First-principles data

| compound | space group | theory | result |
|---|---|---|---|
| Cu1 Lu2 O6 Ru1 | P2_1/c | r²SCAN | calculated bandgap 0.54 eV |
| Ir1 Mg1 O3 | P-1 | r²SCAN+rVV10 | net magnetization 0.00 μB/atom |